formula & case & functional & remark & result \\
\hline
In-Ga-Zn oxide (amorphous, 3:1:1 metal atomic ratio) & 18 O atoms (those within 4 Å of the defect) at an O vacancy with one H 2.8 Å away (charge -1; as H on metal; the missing O was bonded to 3 In; the metals nearest to the vacant site are In at 1.6 Å, In at 1.8 Å, In at 2.3 Å, In at 3.2 Å and Ga at 3.6 Å) & r2SCAN meta-GGA & not checked against measurements; a learned potential made the glass; it may ionize in a larger cell; metals trap two of the electrons, and in HSE06 such forms are almost never as stable as charge +1; without the cell's charged background, about 0.2 eV higher per unit of positive charge & mean initial-state O 1s binding-energy shift (relative to the same atoms without the defect) -0.05 eV \\
In-Ga-Zn oxide (amorphous, 1:4:1 metal atomic ratio) & Ga atom (neighbours O at 1.94, 1.95, 1.99, 2.13 and 2.14 Å; H at 1.66 Å; nearest metal Zn at 2.63 Å; 1.66 Å from the defect) at an O vacancy holding two H (charge 0; as two H on metals; the missing O was bonded to 3 Ga and 1 Zn; nearest metals Ga at 1.7 Å, Ga at 2.0 Å, Ga at 2.4 Å, Zn at 2.7 Å and Ga at 3.5 Å) & r2SCAN meta-GGA & such values missed their lab check; a learned potential made the glass & quadrupole coupling C_Q of ⁷¹Ga -18.3 MHz; field-gradient asymmetry η 0.46 \\
a-InGaZnO$_4$ (6.9 OH/nm²) & In atom (bonded to 3 N, and to O of the surface) of intact adsorbed In(NMe2)3, coverage = 0.86/nm2 & r²SCAN ΔSCF on r²SCAN+rVV10 geometries & not checked against measurements; one small patch, and a learned potential made the glass; the surface is metastable, as it has a lower form & core-level In 3d5/2 binding-energy shift (relative to In bonded to 3 N in gaseous In(NMe2)3) 0.06 eV; initial-state part of the In 3d5/2 shift (relative to In bonded to 3 N in gaseous In(NMe2)3) 1.02 eV; final-state (screening) part of the In 3d5/2 shift (relative to In bonded to 3 N in gaseous In(NMe2)3) -0.96 eV \\
α-cristobalite SiO2(101) with 4.9 single silanols per nm² & band of the bend of OH bonded to Si (mixed with the Si-O stretch of OH bonded to Si; 2 modes per cell) at the reacting site before the step O-HfBr3* + NH3 → O-HfBr2(NH2)* + HBr (earlier: HfBr4 binds at O-H and loses Br as HBr), 1.6 nm² cell & rev-vdW-DF2 & not checked against measurements & infrared intensity (per cell, field normal to the surface) 130 km/mol \\
(111) face of TiN with NH filling all positions of the missing next nitrogen layer & Al atom (in C4H10AlO; bonded to O and C, and to 2 N of the surface) of the adsorbed product of the step N-H* + AlMe2(OiPr) → N-AlMe(OiPr)* + CH4, coverage = 1.08/nm2 & r²SCAN+rVV10 & an idealized termination; the product may have lower forms & bond length Al-O 1.76 Å; bond length Al-C 1.99 Å; shortest bond length Al-N (to the surface) 1.88 Å; longest bond length Al-N (to the surface) 2.00 Å; height above the adsorbate-free surface's top heavy atom 1.5 Å \\
interstitial O near the interface of SiO2 on Si0.75Ge0.25(110) strained to Si & 0.3 Å into the amorphous SiO2 from interface 1, bonded to 2 Si at charge 0, Fermi level at the VBM of Si0.75Ge0.25, against O2 molecules & HSE06 hybrid DFT & one site in one model; the defect moves or rebonds away from this site; not checked against measurements & formation energy (charge 0) -3.33 eV \\
bare Al(111) & N atom (in H3N2; bonded to 2 H and N, and to Al of the surface) of the adsorbed product of the step N2H4 → NHNH2* + H* (N2H4 dissociates at a bond to H), coverage 0.91 per nm² & r²SCAN+rVV10 & the product may have lower forms & shortest bond length N-H 1.02 Å; longest bond length N-H 1.03 Å; bond length N-N 1.46 Å; bond length N-Al (to the surface) 2.05 Å; height above the adsorbate-free surface's top heavy atom 1.8 Å \\
4H-silicon carbide & B$_{Si}$–F$_{i}$ pair, 4H polytype, charge -1, spin 1/2, on the quasi-cubic site of Si, about C1 symmetry, nucleus: C with 3 Si at 1.80 to 1.83 Å and 1 F at 1.90 Å, with the most spin & HSE06 hybrid DFT & this charge is never the stable one & principal ¹³C hyperfine value (smallest in size) 12.2 MHz; principal ¹³C hyperfine value (middle in size) 12.3 MHz; principal ¹³C hyperfine value (largest in size) 186 MHz; core-polarization part of the isotropic ¹³C hyperfine coupling -66.3 MHz \\